Calculated properties

Calculations on the reaction GaH(g) + H* → GaH2* (insertion in a surface bond) at a surface N atom on H/AlN(000-1) (3/4 ML H, 1.00 nm² supercell) with r2SCAN+rVV10 yield a ZPE(TS) − ZPE(adsorbed state) of -0.15 eV, a ΔE_ZPE of the TS with respect to the separated reactants of -0.09 eV, a ΔZPE_ads before reaction of 0.07 eV and a ZPE correction to the reaction energy, separated reactants → product of 0.01 eV.

With ωB97M-V//ωB97X-D3(BJ), we obtain for the gas-phase protolysis NbCl2F3 + HCl → NbCl3F2 + HF a κ_Eck at 100 °C for the highest-lying TS of 1, a κ_Eck at 200 °C for the highest-lying TS of 1, a κ_Eck at 300 °C for the highest-lying TS of 1 and a κ_Eck at 400 °C for the highest-lying TS of 0.99.